TASK on r2SCAN geometries run on GaAs (space group F-43m) doped with Ge to 1.4×10²¹ cm⁻³ (6.25% substitution of Ga), periodic array of neutral dopants, at the undoped r2SCAN lattice, no spin-orbit coupling (remark: the same calculation in HSE06 missed its lab check) finished: computed change in the gap between the host-like VBM and CBM on doping = -0.270 eV
TASK on r2SCAN geometries run on tetragonal SnO₂ (P42/mnm) with 4.17% of the Sn atoms replaced by Nb (1.1×10²¹ cm⁻³), periodic array of neutral dopants, at the undoped r2SCAN lattice, no spin-orbit coupling (remark: the same calculation in HSE06 missed its lab check; dopant states pin the Fermi level, so the carrier count is an estimate) finished: computed change in the gap between the host-like VBM and CBM on doping = 0.152 eV
r²SCAN run on β polymorph of Ga₂O₃ (C2/m) with 9.5×10²⁰ germanium atoms per cm³ in place of 2.5% of its gallium atoms, periodic array of neutral dopants, site beside 4 O, at the undoped r2SCAN lattice, site symmetry m, no spin-orbit coupling (remark: the same calculation in HSE06 missed its lab check; another form is close in energy, and other methods may prefer it) finished: computed change in the gap between the host-like VBM and CBM on doping = -0.073 eV
HSE06 on r2SCAN geometries run on tetragonal SnO₂ (P42/mnm) with 3.12% of the O atoms replaced by H (1.7×10²¹ cm⁻³), periodic array of neutral dopants, at the undoped r2SCAN lattice, no spin-orbit coupling (remark: this method missed its lab check) finished: computed change in the gap between the host-like VBM and CBM on doping = 0.282 eV
LAK on r2SCAN geometries run on R3m InGaZnO₄ with 11.1% of the In atoms replaced by Ge (1.4×10²¹ cm⁻³), crystal with Ga and Zn in separate layers, periodic array of neutral dopants, at the undoped r2SCAN lattice, no spin-orbit coupling (remark: the same calculation in HSE06 missed its lab check) finished: computed change in the gap between the host-like VBM and CBM on doping = -0.176 eV
TASK on r2SCAN geometries run on β-Ga2O3 (C2/m) with B on 4.17% of the Ga sites (1.6×10²¹ cm⁻³), periodic array of neutral dopants, site beside 4 O, at the undoped r2SCAN lattice, site symmetry m, no spin-orbit coupling (remark: the same calculation in HSE06 missed its lab check; another form is close in energy, and other methods may prefer it; other states lie between the host-like edges) finished: computed change in the gap between the host-like VBM and CBM on doping = -0.007 eV
r²SCAN run on Ga-doped 4H-SiC (P6₃mc, 1.0×10²¹ cm⁻³, 2.08% of Si sites substituted), periodic array of neutral dopants, site beside 4 C (hexagonal), at the undoped r2SCAN lattice, site symmetry 3m, no spin-orbit coupling (remark: the same calculation in HSE06 missed its lab check; another form is close in energy, and other methods may prefer it) finished: computed change in the gap between the host-like VBM and CBM on doping = -0.010 eV
r²SCAN run on heavily doped InP (F-43m) with 3.12% substitution of In by Cd ([Cd] = 6.1×10²⁰ cm⁻³), periodic array of neutral dopants, at the undoped r2SCAN+rVV10 lattice, no spin-orbit coupling (remark: the same calculation in HSE06 missed its lab check) finished: computed change in the gap between the host-like VBM and CBM on doping = -0.018 eV
TASK on r2SCAN geometries run on SnO₂ (space group P42/mnm) with 2.08% of the Sn atoms replaced by Ge (5.7×10²⁰ cm⁻³), periodic array of neutral dopants, at the undoped r2SCAN lattice, no spin-orbit coupling (remark: the same calculation in HSE06 missed its lab check) finished: computed change in the gap between the host-like VBM and CBM on doping = -0.074 eV
TASK on r2SCAN geometries run on Ga-doped 4H-SiC (P6₃mc, 0.781% of Si sites substituted, 3.8×10²⁰ cm⁻³), periodic array of neutral dopants, site beside 4 C (hexagonal), at the undoped r2SCAN lattice, site symmetry 3m, no spin-orbit coupling (remark: the same calculation in HSE06 missed its lab check; another form is close in energy, and other methods may prefer it) finished: computed change in the gap between the host-like VBM and CBM on doping = -0.061 eV
TASK on r2SCAN geometries run on Te-doped Si₃Ge (P-4m2, 6.25% of Ge sites substituted, 7.5×10²⁰ cm⁻³), ordered alloy, periodic array of neutral dopants, at the undoped r2SCAN lattice, no spin-orbit coupling (remark: the same calculation in HSE06 missed its lab check) finished: computed change in the gap between the host-like VBM and CBM on doping = -0.295 eV
r²SCAN run on R3m-structured InGaZnO₄ with 7.7×10²⁰ H atoms per cubic centimeter in place of 1.56% of its O atoms, crystal with Ga and Zn in separate layers, periodic array of neutral dopants, site beside 1 Ga and 3 Zn, at the undoped r2SCAN lattice, no spin-orbit coupling (remark: the same calculation in HSE06 missed its lab check) finished: computed change in the gap between the host-like VBM and CBM on doping = 0.156 eV
TASK on r2SCAN geometries run on 3C-SiC (F-43m) with P on 3.12% of the Si sites (1.5×10²¹ cm⁻³), periodic array of neutral dopants, at the undoped r2SCAN lattice, no spin-orbit coupling (remark: the same calculation in HSE06 missed its lab check) finished: computed change in the gap between the host-like VBM and CBM on doping = -0.039 eV
r²SCAN run on SnO₂ (space group P42/mnm) with 2.08% of the Sn atoms replaced by Mo (5.7×10²⁰ cm⁻³), periodic array of neutral dopants, at the undoped r2SCAN lattice, no spin-orbit coupling (remark: the same calculation in HSE06 missed its lab check; dopant states pin the Fermi level, so the carrier count is an estimate) finished: computed change in the gap between the host-like VBM and CBM on doping = 0.073 eV
r²SCAN run on heavily doped SiGe (F-43m) with 3.12% substitution of Ge by Bi ([Bi] = 7.3×10²⁰ cm⁻³), ordered alloy, periodic array of neutral dopants, at the undoped r2SCAN lattice, no spin-orbit coupling (remark: the same calculation in HSE06 missed its lab check) finished: computed change in the gap between the host-like VBM and CBM on doping = -0.050 eV
LAK on r2SCAN geometries run on tetragonal SnO₂ (P42/mnm) with 4.17% of the Sn atoms replaced by W (1.1×10²¹ cm⁻³), periodic array of neutral dopants, at the undoped r2SCAN lattice, no spin-orbit coupling (remark: the same calculation in HSE06 missed its lab check; dopant states pin the Fermi level, so the carrier count is an estimate) finished: computed change in the gap between the host-like VBM and CBM on doping = 0.118 eV
HSE06 on r2SCAN+rVV10 geometries run on 2H-WS₂ (P63/mmc) containing 2.3×10²¹ cm⁻³ substitutional Ta_W defects (12.5% of W sites), bulk layered crystal, periodic array of neutral dopants, at the undoped r2SCAN+rVV10 lattice, no spin-orbit coupling (remark: this method missed its lab check) finished: computed change in the gap between the host-like VBM and CBM on doping = -0.215 eV
HSE06 on r2SCAN geometries run on Si₃Ge (P-4m2) at a substitutional As doping level of 1.5×10²¹/cm³ (4.17% of Si positions), ordered alloy, periodic array of neutral dopants, site beside 2 Si and 2 Ge, at the undoped r2SCAN lattice, site symmetry mm2, no spin-orbit coupling (remark: this method missed its lab check; another form is close in energy, and other methods may prefer it) finished: computed change in the gap between the host-like VBM and CBM on doping = -0.013 eV
r²SCAN run on heavily doped GaAs (F-43m) with 1.56% substitution of As by N ([N] = 3.4×10²⁰ cm⁻³), periodic array of neutral dopants, at the undoped r2SCAN lattice, no spin-orbit coupling (remark: the same calculation in HSE06 missed its lab check) finished: computed change in the gap between the host-like VBM and CBM on doping = -0.406 eV
r²SCAN run on 0.463 at.% As-substituted Ge (Fd-3m, impurity density 2.0×10²⁰ cm⁻³), periodic array of neutral dopants, at the undoped r2SCAN lattice, no spin-orbit coupling, conduction band edge taken at L (remark: the same calculation in HSE06 missed its lab check; the band edge that is followed isn't the host's outermost in this method) finished: computed change in the gap between the host-like VBM and CBM on doping = -0.016 eV
HSE06 on r2SCAN geometries run on heavily doped InAs (F-43m) with 3.12% substitution of In by Be ([Be] = 5.6×10²⁰ cm⁻³), periodic array of neutral dopants, at the undoped r2SCAN+rVV10 lattice, no spin-orbit coupling (remark: this method missed its lab check) finished: computed change in the gap between the host-like VBM and CBM on doping = 0.015 eV
LAK on r2SCAN geometries run on InAs (space group F-43m) doped with Ge to 1.1×10²¹ cm⁻³ (6.25% substitution of In), periodic array of neutral dopants, at the undoped r2SCAN+rVV10 lattice, no spin-orbit coupling (remark: the same calculation in HSE06 missed its lab check) finished: computed change in the gap between the host-like VBM and CBM on doping = -0.230 eV
TASK on r2SCAN geometries run on GaAs (F-43m) with Mg on 3.7% of the Ga sites (8.1×10²⁰ cm⁻³), periodic array of neutral dopants, at the undoped r2SCAN lattice, no spin-orbit coupling (remark: the same calculation in HSE06 missed its lab check) finished: computed change in the gap between the host-like VBM and CBM on doping = -0.003 eV
LAK on r2SCAN geometries run on heavily doped SiGe (F-43m) with 1.56% substitution of Ge by Al ([Al] = 3.7×10²⁰ cm⁻³), ordered alloy, periodic array of neutral dopants, at the undoped r2SCAN lattice, no spin-orbit coupling (remark: the same calculation in HSE06 missed its lab check) finished: computed change in the gap between the host-like VBM and CBM on doping = -0.037 eV